DFT results

| formula | space group | case | experiment | method | remark | result |
|---|---|---|---|---|---|---|
| (2 1 0)-oriented NiCoSi surface | Pnma | - | - | DFT (r2SCAN) | - | adsorption energy of H by r2SCAN -0.65 eV; adsorption energy of CO by r2SCAN -1.804 eV; adsorption energy of H less that of CO by r2SCAN 1.15 eV |
| (0 4 1)-oriented CdAg5Li2 surface | Pbam | - | - | DFT (r2SCAN) | - | surface energy 0.8 J/m2 |
| CaAg2In | Fm-3m | (110) surface | - | RPA, on RPBE's structures | relaxed again to a volume 9% larger than its try's | adsorption energy of OH in the RPA -1.08 eV |
| ZnCd2Hg2Te5 | I-4m2 | - | - | DFT (r2SCAN) | - | magnetic moment 0.0 μB/atom |
| CuTbTe2 | P3m1 | - | - | hybrid DFT (HSE06) | 4f levels left out | calculated band gap 1.1 eV |
| Cu2NaS2 | P-3m1 | - | - | DFT (r2SCAN) | - | formation energy -0.6 eV/atom |
| calcium zirconium borate | R-3 | - | - | DD-r2SCANH with spin-orbit coupling | - | calculated band gap 8.0 eV |
| ThYN2 | P4/mmm | - | - | DFT (r2SCAN) | - | volume 16 Å³/atom |
| (3 1 -1)-oriented La2C2Te surface | C2/c | - | - | r2SCAN+rVV10 | - | surface energy 0.7 J/m2 |
| TiNdLiO4 | P4/nmm | - | - | DFT (r2SCAN) | may include the filling of a band | voltage for the loosest Li atom 4.60 V; binding energy of the loosest Li atom 4.60 eV |
| KDyTe2 | R-3m | (10-14) surface | - | r2SCAN+rVV10 | 4f levels left out | semilocal electron affinity 3.18 eV; semilocal ionisation energy 4.74 eV |
| (0 1 0)-oriented NiPb15S48 surface | P1 | spin polarization neglected | - | r2SCAN+rVV10 | - | surface energy 0.2 J/m2 |
| Sn2ZrO6 | P-31m | - | - | hybrid DFT (HSE06) | - | calculated least direct gap 5.02 eV; calculated band gap with spin-orbit coupling 5.02 eV |
| InZn2NaTe4 | I-42m | - | - | hybrid DFT (HSE06) | - | calculated band gap 1.9 eV |
| Cd12Ba2Li5 | R-3m | - | - | r2SCAN+rVV10 | - | elongation of the equilibrium shape 1; flatness of the equilibrium shape 1.02; share of the equilibrium shape on its main form of face 21 %; mean surface energy of the equilibrium shape 0.77 J/m²; formation energy of a 5 nm particle -0.124 eV per atom; sphericity of the equilibrium shape 0.98 |
| Ni2SiAs | Pbca | - | - | DFT (r2SCAN) | - | bulk modulus 157 GPa |
| In8TcP7F48 | P1 | - | - | DFT (r2SCAN) | - | bulk modulus 12 GPa |
| Ag2HgSiTe3Se | Cm | (010) surface | - | the study of adsorption in HSE06+D4 (starting from r2SCAN+rVV10's structures) | - | adsorption energy of O by HSE06+D4 0.48 eV; adsorption energy of S by HSE06+D4 0.19 eV; adsorption energy of O less that of S by HSE06+D4 0.29 eV |
| Pb2CaTeO6 | R-3 | - | - | r2SCAN+rVV10 | - | magnetic moment 0.0 μB/atom |
| As2TeSe2 | P2_1/c | - | - | DFT (r2SCAN) | - | magnetic moment 0.0 μB/atom |
| SrHfB2O6 | R-3 | neutral Hf vacancy defect | - | DFT (r2SCAN) | - | change of the net moment by a vacancy 2 μB |
| Al7InAg16B8O32 | I-4 | - | - | hybrid DFT (HSE06) | - | formation energy -1.7 eV/atom |
| rhombohedral Bi2Se3 | R-3m | - | density 7.67 g/cm³ | SCAN | - | density 7.31 g/cm³ |
| Au2BaGe2 | I4/mmm | neutral Au vacancy defect, Au-rich growth conditions | - | DFT (r2SCAN) | - | formation energy 0.6 eV |